Simulation summary

With r2SCAN+rVV10, we obtain for TaVO5 in Pm, No. 6 (remark: doubtful) a conduction-band effective mass of 1.40 m_0.
Calculations on nevskite (bismuth monoselenide) in P-3m1, No. 164 (under biaxial strain of +1% in the (0001) plane, other dimensions fixed) with PBE+D3(BJ) yield a total energy per atom referenced to zero strain of 1.987 meV/atom and an average in-plane stress (tensile positive) of 1.079 GPa.
With r2SCAN, we obtain for Sr3ZrTi2O9 in P4/mmm, No. 123 (-1% equibiaxial strain in (110)) a conduction-band effective mass of 0.68 m_0.
Calculations on Pt5InP in P4/mmm, No. 123 with PBE yield a volume of 16 Å^3/atom.